Within LDA, a (010) slab of Zr2CrN3 (Immm, orthorhombic) (9.0 Å film) is found to have a N(E) within ~0.2 eV of EF of 0.316 states/eV per atom and a largest on-site spin moment of 3.397 Bohr magnetons.
A (100) slab of LaRhPdSi2 (I-4m2, tetragonal) (6.2 Å film) was studied in AM05, where its N(E) within ~0.2 eV of EF equals 0.673 states/eV per atom.
Within r²SCAN+SOC, a (010) slab of TaW2Mo (Imm2, orthorhombic) (6.7 Å film) (remark: doubtful) is found to have a N(E) within ~0.2 eV of EF of 0.863 states/eV per atom.
Within vdW-DF-cx, Sc3RuAl3Sn2 (P-62m, hexagonal) is found to have a N(E) within ~0.2 eV of EF of 0.334 states/eV per atom.
Within PBEsol, HfZr2 (Cmcm, orthorhombic) is found to have a N(E) within ~0.2 eV of EF of 1.004 states/eV per atom.
A (100) slab of YMn2GeSi (I4mm, tetragonal) (3.9 Å film) was studied in PBEsol (remark: doubtful), where its N(E) within ~0.2 eV of EF equals 0.773 states/eV per atom.
Within HSE06, the (110) surface of IrPtNi3Al5 (P4mm) (4.1 Å film) is found to have a N(E) within ~0.2 eV of EF of 0.437 states/eV per atom.
Within HSE06, a (10-11) slab of AlB2-type magnesium diboride (10.6 Å film) is found to have a N(E) within ~0.2 eV of EF of 0.187 states/eV per atom.